Simulation summary

Q: What does PET-OMat-S (machine-learned potential) give for PtNiCu2Al4 (space group Pmm2)?
A: The formation energy is -0.50 eV per atom.

Task: estimate the GGA-PBE result for La2NiCdSb4 (space group No. 115).
Answer: formation energy -0.69 eV per atom

Q: What does GGA-PBEsol give for AgLiCl2 (space group No. 166)?
A: The formation energy is -1.13 eV per atom.

Q: What does LDA give for TiSiO4 (space group I41md) (remark: doubtful: it includes the strain energy of another functional's geometry)?
A: The formation energy is -3.14 eV per atom.

Q: What does LAK give for KGaBr3 (space group R3c) (remark: doubtful: it includes the strain energy of another functional's geometry)?
A: The formation energy is -1.35 eV per atom.

Q: What does MACE-MPA-0 (machine-learned potential) give for BaSnS3 (space group No. 194)?
A: The formation energy is -1.04 eV per atom.

Q: What does MACE-MPA-0 (machine-learned potential) give for Ba2Au3Sb3O8 (space group R32)?
A: The formation energy is -1.15 eV per atom.

Q: What does LDA give for ReSTe (space group No. 164) (remark: doubtful: it includes the strain energy of another functional's geometry)?
A: The formation energy is -0.07 eV per atom.

Task: estimate the PET-MAD-S 1.6+D3(BJ) (machine-learned potential) result for MgCdZn2Te4 (space group Pm).
Answer: formation energy -0.68 eV per atom

Task: estimate the PBE+U result for GdIr4Sn6 (space group No. 121).
Answer: formation energy -0.40 eV per atom

Q: What does GGA-PBEsol give for In6Se7 (space group No. 11)?
A: The formation energy is -0.48 eV per atom.

Q: What does PET-OMAD-S (machine-learned potential) give for YInN2 (space group No. 11)?
A: The formation energy is -0.85 eV per atom.

Q: What does MACE-MPA-0 (machine-learned potential) give for Ca2TiPbO6 (space group No. 123)?
A: The formation energy is -2.38 eV per atom.

Task: estimate the r²SCAN+D3(BJ)-ATM result for LaBiAl2O6 (space group No. 155).
Answer: formation energy -2.97 eV per atom

Q: What does GGA-PBE give for Cu3PAs (space group No. 25)?
A: The formation energy is 0.08 eV per atom.

Task: estimate the GGA-PBEsol result for BaSrInBiSe6 (space group No. 216) (remark: doubtful: it includes the strain energy of another functional's geometry).
Answer: formation energy -0.70 eV per atom

Task: estimate the AM05 result for ordered In0.5Al0.5N (space group No. 156).
Answer: formation energy -0.68 eV per atom

Task: estimate the MACE-MPA-0+D3(BJ) (machine-learned potential) result for Li3SbO4 (lithium orthoantimonate) (space group No. 215).
Answer: formation energy -1.58 eV per atom

Q: What does PET-OMat-S (machine-learned potential) give for Mn2HgGe (space group No. 47)?
A: The formation energy is 0.19 eV per atom.

Task: estimate the LDA result for GePbC2 (space group No. 187).
Answer: formation energy 1.75 eV per atom

Q: What does PET-OMat-S (machine-learned potential) give for Li2Br3 (space group No. 167)?
A: The formation energy is -1.19 eV per atom.

Task: estimate the SevenNet-0+D3(BJ) (machine-learned potential) result for Ti4N4SO (space group No. 8).
Answer: formation energy -1.55 eV per atom

Q: What does PW91 give for BaSn2P2 (space group No. 139)?
A: The formation energy is -0.29 eV per atom.

Q: What does optB86b-vdW give for Si3CO8 (space group No. 12) (remark: doubtful: it includes the strain energy of another functional's geometry)?
A: The formation energy is -1.96 eV per atom.

Q: What does LDA give for Hf3NbAlSi3 (space group Pm)?
A: The formation energy is -0.76 eV per atom.

Task: estimate the LDA result for PbCd3S4 (space group R3m).
Answer: formation energy -0.56 eV per atom

Q: What does PET-OMat-S (machine-learned potential) give for TaNbRu2 (space group P4/mmm)?
A: The formation energy is -0.26 eV per atom.

Q: What does GGA-PBE give for Ag3In3GaSb (space group No. 6)?
A: The formation energy is 0.04 eV per atom.

Q: What does r²SCAN give for W2CoPt (space group No. 25)?
A: The formation energy is 0.02 eV per atom.

Task: estimate the BLYP result for TiNbAl2 (space group No. 123).
Answer: formation energy -0.36 eV per atom

Q: What does GGA-PBE give for cubic barium lead oxide (remark: doubtful: it includes the strain energy of another functional's geometry)?
A: The formation energy is -1.65 eV per atom.

Task: estimate the rSCAN result for Al8N5P3 (space group No. 156) (remark: doubtful: it includes the strain energy of another functional's geometry).
Answer: formation energy -1.03 eV per atom